r2SCAN+U run on CoNi4GeO8 (F-43m, No. 216) finished: volume = 9.9 Å³/atom
r²SCAN run on ScRhCu2 (Pma2) finished: volume = 14.1 Å³/atom
r²SCAN run on Zr3Co3NiSn3 (P3m1) finished: volume = 17.6 Å³/atom
r2SCAN+rVV10 run on AuGeP (P2_1/c, No. 14) finished: volume = 19.6 Å³/atom
r2SCAN+rVV10 run on LaBiO2 (P21/m), no spin finished: volume = 22.1 Å³/atom
r²SCAN run on NiFe6Y4Si9 (C2, No. 5) finished: volume = 15.3 Å³/atom
r2SCAN+rVV10 run on Ge5Te3 (R-3m, No. 166) finished: volume = 26.9 Å³/atom
r2SCAN+rVV10 run on BiAl5P4 (Cmc2_1, No. 36) finished: volume = 22.2 Å³/atom